DFT results

According to r²SCAN, V2RuGe (F-43m) has a net magnetization of 0.48 μ_B/atom.
According to r²SCAN, cubic AuInAl (F-43m, no. 216) has a net magnetization of 0.00 μ_B/atom.
According to r²SCAN, orthorhombic TiO2 (Imma, no. 74) has a net magnetization of 0.00 μ_B/atom.
According to HSE, Sc2(SO4)3 (R-3c) has a net magnetization of 0.00 μ_B/atom.
According to r2SCAN+rVV10, rhombohedral NdMo6Te8 (R-3, no. 148) (remark: 4f moments left out) has a net magnetization of 0.00 μ_B/atom.
At the r²SCAN level, orthorhombic YNiAl4 (Cmcm, no. 63) shows a net magnetization of 0.00 μ_B/atom.
According to r²SCAN, hexagonal Lu3Mn3Ga2Si (P-62m, no. 189) has a net magnetization of 0.00 μ_B/atom.
At the r²SCAN level, orthorhombic CaHoFe2O6 (Pmn2_1, no. 31) (remark: 4f moments left out) shows a net magnetization of 0.00 μ_B/atom.
At the r²SCAN level, rhombohedral CaGeF6 (R-3, no. 148) shows a net magnetization of 0.00 μ_B/atom.
At the r²SCAN level, tetragonal Ba2Ag3InSn4 (P-4m2, no. 115) shows a net magnetization of 0.00 μ_B/atom.
According to r2SCAN+rVV10, GaO (Imm2) has a net magnetization of 0.00 μ_B/atom.
At the r2SCAN+U level, monoclinic Ga2V3O8 (C2/c, no. 15) (remark: the magnetic order is undecided) shows a net magnetization of 0.08 μ_B/atom.
At the r²SCAN level, hexagonal Hf2RuAl3 (P6_3/mmc, no. 194) (remark: the magnetic order is undecided) shows a net magnetization of 0.07 μ_B/atom.
At the r2SCANh level, calcite-type GaBO3 (R-3c, no. 167) shows a net magnetization of 0.00 μ_B/atom.
According to r²SCAN, hexagonal Nb3SbTe3 (P6_3/m, no. 176) has a net magnetization of 0.00 μ_B/atom.
According to r²SCAN, Cd2SnGeAs4 (I-4) has a net magnetization of 0.00 μ_B/atom.
According to HSE06+D3, tetragonal Ga4GeAs2Te (I-42m, no. 121) has a net magnetization of 0.00 μ_B/atom.
At the r²SCAN level, YIrAl (Pnma) shows a net magnetization of 0.00 μ_B/atom.
At the r2SCAN+rVV10 level, tetragonal Ca2BiF (P4/nmm, no. 129) shows a net magnetization of 0.00 μ_B/atom.
According to r²SCAN, TiTaC2 (R-3m) has a net magnetization of 0.00 μ_B/atom.
At the r²SCAN level, orthorhombic Hf2GaSi (Amm2, no. 38) shows a net magnetization of 0.00 μ_B/atom.
At the HSE level, Ag2HgGeSe4 (I-4) shows a net magnetization of 0.00 μ_B/atom.
According to r2SCAN+U+rVV10, MgV2O5 (Cmcm) has a net magnetization of 0.00 μ_B/atom.
According to r²SCAN, Y12Co6Cu (Im-3) has a net magnetization of 0.13 μ_B/atom.